Q: What does DFT-PBEsol give for an isolated silver adatom on the (111) surface of rhodium subjected to 1.5% tensile biaxial strain (remark: the same calculation in r2SCAN+rVV10 missed its lab check on metal adatoms)?
A: The adatom binding energy relative to the free atom (negative = bound) is -2.807 eV.